Computed values

AgCu2TaTe4 (space group P-42m), carriers: holes
functional: PBEsol, with HSE06's band energies
hole mobility along the highest-mobility axis (full matrix elements): 620 cm2/V·s
ab-plane hole mobility μh for tetragonal, trigonal or hexagonal symmetry: 410 cm2/V·s
c-axis hole mobility (tetragonal, trigonal or hexagonal crystal): 620 cm2/V·s
hole mobility weighted by the density-of-states effective mass to the power 3/2: 150 cm2/V·s
hole momentum relaxation time: 130 fs
abs(S) at nh = 10¹⁸ cm⁻³ (same model): 380 μV/K